Ba3Ru2O7 (001) in #139, O termination above Ba; DFT (r2SCAN); tensile surface stress averaged over directions 1.2 N/m